Formula	Space group	Case	Theory	Calculated direct gap E_g,dir [eV]	experiment
Ge2O6SnTi	P4/mmm	-	PBEsol0	3.796	-
AlB5N4P2	Cm	at 4 GPa	PBEsol	1.373	-
cubic perovskite AgMgF3	Pm-3m	on the lattice of NaMgF3	HSE06@PBE	4.770	-
zinc blende aluminum arsenide	F-43m	under biaxial strain of -3% in the (001) plane, other dimensions fixed	LAK	3.372	unstrained AlAs (F-43m): smallest direct gap 3.13 eV (Γ point)
AlAs6GaSc4	P3m1	same cell size and shape as In4GaAlAs6	HSE03	1.476	-
2H-tungsten telluride	P63/mmc	-	rVV10	0.893	-
ordered Sc0.5In0.5N	P4/mmm	+1% axial strain along [110] at fixed cross-section	r²SCAN	1.224	-
RbCl	P63/mmc	-	LDA	4.676	RbCl (Fm-3m): band gap 8.3 eV